When the etch step Cl2(g) → Cl (on 1 As) + Cl (on 1 In) (Cl2 breaking its Cl-Cl bond) on clean InAs(110) (1.57 nm² supercell) is calculated with r2SCAN+rVV10 (remark: charges from the smooth valence density), the q<sub>Bader</sub> summed over the atoms from the gas (adsorbed product state) is -1.10 e.

We ran r2SCAN+rVV10 on the etch step HBr(g) → Br (on 2 Zn) + H (on 1 O), with the surface's O-Zn formed, and F-Zn and O-Zn parted (HBr splitting its H-Br bond, starting over Zn and O) on fluorinated wurtzite ZnO(10-10), with 11.9 F per nm² (1.34 nm² cell) (remark: the surface is metastable, as it has a lower form; charges from the smooth valence density) and found that its q<sub>Bader</sub> summed over the atoms from the gas (adsorbed product state) is 0.12 e.

We ran r2SCAN+rVV10 on the etch step (*O)2SiF2 + ClF3(g) → (*O)SiF3 + *OClF2 (ClF3 breaking the Si-O back bond; once the site has reacted with 1 HF) on a-SiO<sub>2</sub> surface with OH coverage of 4.1 nm⁻² (Si site with initial bond lengths Si-F 1.57, 1.58 Å and Si-O 1.60, 1.61 Å, breaking the 1.61 Å bond, 1.45 nm² cell) (remark: one patch of a glass that a learned potential made; one site of one small amorphous model; the surface is metastable, as it has a lower form; charges from the smooth valence density) and found that its total Bader charge of the gas-derived atoms at the transition state is -0.28 e and its q<sub>Bader</sub> summed over the atoms from the gas (adsorbed product state) is -0.55 e.

When the reaction MeOH → OMe* + H* (dissociative adsorption) on bare anatase TiO<sub>2</sub>(101) (1.16 nm² surface cell) is calculated with r2SCAN+rVV10 (remark: charges from the smooth valence density), the total Bader charge of the atoms that came from the gas, at the transition state is 0.06 e and the total atomic charge from Bader analysis of the atoms that came from the gas, products adsorbed is 0.19 e.

When the etch step *YF + HCl(g) → *YF-Cl + H (on 1 O), where Cl is shared with Y and Y (HCl splitting its H-Cl bond) on fluorinated bixbyite Y2O3(111), with 3.1 bridging F per nm² (at a site with one Y that starts bonded to O at 2.21, O at 2.27, O at 2.30, O at 2.32, O at 2.34 and F at 2.40 Å, 1.94 nm² cell) is calculated with r2SCAN+rVV10 (remark: charges from the smooth valence density), the q<sub>Bader</sub> summed over the atoms from the gas (adsorbed product state) is -0.16 e.

We ran r2SCAN+rVV10 on the reaction N2H4 → NHNH2* + H* (dissociative adsorption) on adsorbate-free amorphous InGaZnO<sub>4</sub> (1.16 nm² surface cell) (remark: one patch of a glass that a learned potential made; charges from the smooth valence density) and found that its total Bader charge of the atoms that came from the gas, at the transition state is 0.12 e and its total atomic charge from Bader analysis of the atoms that came from the gas, products adsorbed is 0.16 e.

When the etch step *GeBr2 + HBr(g) → *GeBr2-Br + H (on 1 O) (HBr splitting its H-Br bond; once the site has reacted with 2 HBr) on bare (110) surface of rutile GeO<sub>2</sub> (1.07 nm² supercell) is calculated with r2SCAN+rVV10 (remark: sensitive to the slab's thickness; charges from the smooth valence density), the total Bader charge of the gas-derived atoms at the transition state is 0.05 e.

We ran r2SCAN+rVV10 on the reaction Ta(NMe2)5 → Ta(NMe2)4* + NMe2* (dissociative adsorption) on bare α-Al2O3(0001) (1.37 nm² surface cell) (remark: charges from the smooth valence density) and found that its total atomic charge from Bader analysis of the atoms that came from the gas, products adsorbed is -0.15 e.